DFT results

## RuCp2 adsorbed on Pt(111), with a quarter layer of O in fcc hollows (2×2), adsorbed without dissociation, 0.94/nm²
rev-vdW-DF2 results
remark: not checked against measurements; partly dissociated, with a bond stretched by over 18%; a bond of the surface opens
E_ad (negative values indicate attraction to the surface): -1.35 eV

## bare (010)-oriented β-Ga2O3 surface, Ga atom (in C2H6Ga; bonded to 2 C, and to 2 O of the surface) of reacted GaMe3 (split into C2H6Ga (on O) and CH3 (on Ga)), at a coverage of 0.73/nm²
r2SCAN+rVV10 results
remark: the surface is metastable, as it has a lower form; other products may be lower
distance from Ga to its nearest bonded C neighbour: 1.94 Å
longest Ga-C bond distance: 1.97 Å
smallest r(Ga–O) to a substrate atom: 1.92 Å
longest adsorbate–surface Ga–O bond: 2.00 Å
z − z(top heavy atom of the adsorbate-free surface): 1.5 Å

## otherwise clean Si(001)-(2×1) surface, reaction CH3* + H* → CH4(g) (recombinative desorption) at facing atoms of two dimer rows (Ge-CH3 and Ge-H), slab model with a 2.36 nm² lateral cell
r2SCAN+rVV10 results
remark: this method missed its lab check on barriers; a bare dimer is flat rather than buckled in some state; a state with two lone dangling bonds may have a lower, spin-polarized form
activation energy: 2.21 eV

## amorphous Ga-Zn oxide (Ga:Zn = 5:1), Ga atom (bonded to 4 O at 1.82 to 1.89 Å), defect-free, quenched sample 4
HSE06 on r2SCAN geometries results
remark: such values missed their lab check; a learned potential made the glass
⁷¹Ga NMR quadrupolar coupling parameter C_Q: -15.2 MHz

## SiHCl2OCH3 + CH3OH → SiCl2(OCH3)2 + H2 (gas-phase protonolysis)
transition-state theory with Eckart tunneling on PBE0-D3(BJ)//ωB97X-D3(BJ) results
remark: the same calculation in ωB97M-V missed its lab check on rates
log10(k_∞/cm³ molecule⁻¹ s⁻¹) at 100 °C: -29.8
log10(k_∞/cm³ molecule⁻¹ s⁻¹) at 200 °C: -26.8
log10(k_∞/cm³ molecule⁻¹ s⁻¹) at 300 °C: -24.7
log10(k_∞/cm³ molecule⁻¹ s⁻¹) at 400 °C: -23.2

## zinc-blende gallium arsenide (F-43m, cubic), B-for-Ga substitution adjacent to a vacancy on the Ga sublattice, charge 0, spin 3/2, about Cs symmetry, nucleus: As with 4 Ga at 2.45 to 2.47 Å, 7.27 Å from the atom with the most spin, mean of 2 alike
HSE results
remark: the ground state is unsure; the isotropic part lacks core polarization; in a test radical the isotropic part was over 25% off the all-electron value
arsenic-75 hyperfine tensor eigenvalue with the smallest absolute value: 5.85 MHz
intermediate-magnitude principal value of the ⁷⁵As hyperfine tensor: 6.36 MHz
principal HFCC A(⁷⁵As), greatest in magnitude: 22.0 MHz

## bare C54-TiSi2(001), F atom (bonded to Ti of the surface; one of 3 alike) of reacted SF4 (split into S (on Si and Ti), 3 × F (on Ti) and F (on Si and Ti)), coverage 0.64 per nm²
r2SCAN+rVV10 results
remark: the thin slab distorts; the surface is metastable, as it has a lower form; other products may be lower
F–Ti bond length to the surface: 1.79 Å
z − z(top heavy atom of the adsorbate-free surface): 1.9 Å

## fluorinated monoclinic ZrO2(-111), with 18.0 F per nm², reaction Zr* + 4 F* + 3 HCl(g) → Zr vacancy + ZrFCl3(g) + 3 HF(g) at a top Zr atom (originally bonded to 6 F; already out on the surface, 6.4 Å from its lattice site), in a rebuilt form of the surface, 1.33 nm² cell
ωB97M-V//r2SCAN+rVV10 results
remark: r2SCAN+rVV10 missed its lab check on which materials etch; the surface has many rebuilt forms, and lower ones may exist; the surface is metastable, as it has a lower form
ΔE_overall per atom removed: 3.19 eV